{"compound": "PbCuScS3", "space_group": "Cmcm", "method": "r²SCAN", "formation energy [eV/atom]": -1.22}